DFT results

Fm-3m ZrN(100) on F-43m ZnS(110) / r2SCAN+rVV10 / shortest distance across the interface 2.73 Å / interface dipole Δ -1.88 eV
CuAlO2(10-10) (P6_3/mmc)/TiO2(100) (P4_2/mnm) heterointerface / r2SCAN+rVV10 with HSE06 band edges / VBM of CuAlO2 relative to TiO2 1.46 eV / CBM of CuAlO2 relative to TiO2 1.58 eV
CdS1−xSex (x = 0.9375)/AlSb heterojunction grown on Zn0.5625Mg0.4375Te(110) / HSE06 + SOC (remark: this method failed a lab check: barrier for electrons) / CBM of AlSb relative to CdS0.0625Se0.9375 1.394 eV
Mn3Lu gate on amorphous Al2O3 / r2SCAN with HSE06 band edges (remark: a learned potential made the glass; doubtful) / hole Schottky barrier 4.783 eV
orthorhombic perovskite-type YAlO3(100)/Ir(001) interface / r2SCAN+rVV10 (remark: this method failed a lab check: a work of adhesion's change between two substrates) / W_sep 1.66 J/m^2 / effective work of adhesion min(W_sep, 2γ_metal) 1.66 J/m^2 / equilibrium wetting angle θeq 122 degrees
TaSi2/Si(111) contact, with interfacial Sb / r²SCAN / interfacial energy γ 1.85 J/m^2
Hf(0001)/single-layer TiS3 / r2SCAN+rVV10 (remark: the sheet didn't stay whole) / Wad (unrelaxed) 7.017 J/m^2 / interlayer distance 1.754 Å / WF of the contact 4.604 eV / shift of the vacuum level caused by the 2D overlayer 0.218 eV
Ga2O3(100) (β-gallia type)/Cu(001) interface / r2SCAN+rVV10 / interfacial distance 2.23 Å